DFT-PBEsol predicts that YScTa2O8 (Cm) has a formation energy of -3.2 eV/atom.
revPBE+D3(BJ) predicts that InGa2AlSe6 (R3) (remark: doubtful: it includes the strain energy of another functional's geometry) has a formation energy of -0.5 eV/atom.
WC predicts that O2 Pt1 S2 Sr2 (Imm2) (remark: doubtful: it includes the strain energy of another functional's geometry) has a formation energy of -1.5 eV/atom.
MACE-MPA-0 (machine-learned potential) gives B1 Ga1 N1 P1 (P3m1) a formation energy of -0.3 eV/atom.
DFT-r2SCAN predicts that ScNbO4 (P-4m2) has a formation energy of -3.2 eV/atom.
MACE-MPA-0 (machine-learned potential) gives NiFeCr4S8 (F-43m) (remark: not the ground state) a formation energy of -0.6 eV/atom.
PET-OMat-S (machine-learned potential) predicts that Cu3 Ni1 (Fm-3m) has a formation energy of 0.0 eV/atom.
PW91 gives Cl1 H3 Li4 O3 (P21/m) a formation energy of -1.8 eV/atom.
PBE+D3(BJ) predicts that S2 Se2 V1 W1 (P3m1) has a formation energy of -0.8 eV/atom.
DFT-PBE gives Se6 Si2 Sn1 (C2) a formation energy of -0.3 eV/atom.
DFT-PBEsol predicts that Br1 Fe1 Ni1 P1 (P3m1) has a formation energy of -0.2 eV/atom.
DFT-PBE gives As1 Ga4 P2 Sb1 (Pm) a formation energy of -0.3 eV/atom.
DFT-r2SCAN predicts that Bi1 Sb1 Te4 Tl2 (C2/m) (remark: doubtful: it includes the strain energy of another functional's geometry) has a formation energy of -0.3 eV/atom.
DFT-PBE gives Al1 Ga1 In1 N4 Sc1 (P1) (ordered, space group P1, 67% unlike pairs) a formation energy of -0.8 eV/atom.
DFT-PBEsol predicts that F1 I2 Ni1 V1 (C2/m) has a formation energy of -0.7 eV/atom.
PBE+D3(BJ) predicts that Al1 Ga1 In2 P4 (R3m) has a formation energy of -0.3 eV/atom.
DFT (LDA) gives Hf1 Se3 Te1 Zr1 (P3m1) (remark: doubtful: it includes the strain energy of another functional's geometry) a formation energy of -1.2 eV/atom.
PBE+D3(BJ) predicts that S1 Te1 Ti1 (P-6m2) has a formation energy of -0.9 eV/atom.
DFT-PBE gives Ag1 Ca1 Ni2 (I41/amd) a formation energy of 0.0 eV/atom.
PW91 predicts that Cd3 Ga3 K2 (R3m) has a formation energy of 0.1 eV/atom.
DFT-r2SCAN predicts that Au2 Bi1 P1 Pb1 (Amm2) (remark: doubtful: it includes the strain energy of another functional's geometry) has a formation energy of 0.1 eV/atom.
PET-OMAD-S (machine-learned potential) gives K2PdH4 (I4/mmm) a formation energy of -0.3 eV/atom.
MS2 gives scheelite RbO4I (remark: doubtful: it includes the strain energy of another functional's geometry) a formation energy of -0.6 eV/atom.
DFT-r2SCAN gives SnC (tin carbide) (P63mc) (P63mc starting geometry (form 1)) a formation energy of 0.7 eV/atom.
When CoSi2 (Fm-3m) is measured, the formation enthalpy is -24.6 kcal/mol (298 K). DFT-PBE gives CaF2-type cobalt disilicide a formation energy of -0.4 eV/atom.
MACE-MPA-0 (machine-learned potential) predicts that Ge2 O8 Si1 Sn1 (Pmm2) has a formation energy of -2.0 eV/atom.
DFT-r2SCAN gives O6 Sr2 Ti1 Zr1 (I4/m) (remark: doubtful: it includes the strain energy of another functional's geometry) a formation energy of -3.5 eV/atom.
DFT (LDA) gives Sn2BiTaO6 (R-3) (remark: doubtful: it includes the strain energy of another functional's geometry) a formation energy of -2.0 eV/atom.
rSCAN gives VReS3Se (P3m1) (remark: doubtful: it includes the strain energy of another functional's geometry) a formation energy of -0.6 eV/atom.
revPBE gives Pb2ZrTiO6 (PZT 50/50) (P4/mmm) (remark: doubtful: it includes the strain energy of another functional's geometry) a formation energy of -2.3 eV/atom.
DFT-PBE predicts that Nb1 O6 Sr2 Zr1 (P4/mmm) (remark: doubtful: it includes the strain energy of another functional's geometry) has a formation energy of -3.0 eV/atom.
SevenNet-l3i5+D3(BJ) (machine-learned potential) gives Mg4ZnO5 (Immm) a formation energy of -2.5 eV/atom.